Nb5W4Co in P4/mmm by AM05 → average DOS within approximately ±0.2 eV of the Fermi level 0.746 states/eV per atom
Pb2Ge3C in No. 8 by DFT-PBEsol → average DOS within approximately ±0.2 eV of the Fermi level 0.153 states/eV per atom
ZrVS4 in No. 82 by DFT (r2SCAN) → max. atomic spin moment m_s 1.005 μ_B
Sc2Y6O in No. 225 by DFT-PBEsol → bulk modulus B_0 54 GPa
CaRb2Se2O8 in No. 166, (0001) in-plane biaxial strain of -2.25% by GLLB-SC → electron band mass 0.61 m_0
PdTa in No. 166 by DFT-PBEsol → formation enthalpy -0.15 eV atom⁻¹
InAl3N2As2 in R3m by DFT-PBEsol → average DOS within approximately ±0.2 eV of the Fermi level 0.114 states/eV per atom
Bi3NiCo2La9 in No. 164, +2.4% uniaxial deformation along [1-100] by DFT (r2SCAN) → atomic volume 30.9 Å^3/atom
Pd2SrSi2 in No. 129 by MACE-MPA-0 (machine-learned potential) → formation enthalpy -0.72 eV atom⁻¹
V8Ge in No. 139 by SevenNet-0 (machine-learned potential) → shear modulus (VRH average) 33.35 GPa, VRH Young's modulus 94.43 GPa, C11 274.6 GPa, C12 154.4 GPa, C13 146.3 GPa, C33 244.8 GPa
Cr2V2C3 in No. 12 by WC → average DOS within approximately ±0.2 eV of the Fermi level 0.647 states/eV per atom
rock-salt KBr in Fm-3m, +3% uniaxial strain along [111] by evGW0@r²SCAN → computed bandgap energy 7.68 eV; vs expt.: unstrained KBr (Fm-3m): band gap = 7.3 eV (300 K)
Au2Ni7 in No. 189 by hybrid DFT (HSE06) → average DOS within approximately ±0.2 eV of the Fermi level 0.344 states/eV per atom, spin polarization near the Fermi level -29.64 %, max. atomic spin moment m_s 1.007 μ_B
La2S2HF in No. 187, in the unit cell of La2Se2HF by DFT (r2SCAN) → C13 21.03 GPa, C33 103.0 GPa, C44 33.35 GPa, Poisson's ratio ν_H in the Hill approximation 0.252, polycrystalline P-wave velocity 4.806 km s⁻¹, S-wave velocity of the polycrystalline material 2.766 km s⁻¹
ZrRu5Si4 in P4/mmm by DFT (r2SCAN) → formation enthalpy -0.63 eV atom⁻¹
CuPdV2 in No. 123 by HSEsol → C13 145.6 GPa, C33 345.5 GPa, C44 123.8 GPa, Poisson's ratio ν_H in the Hill approximation 0.338